At the r2SCAN, initial state alone level, Ca2HfO4 (Pbam, #55) (element: Hf) shows a mean initial-state Hf 4f7/2 core-level binding energy of 11.86 eV and a span of 4f7/2 core-level energies over all hafnium sites without final-state effects of 0.00 eV.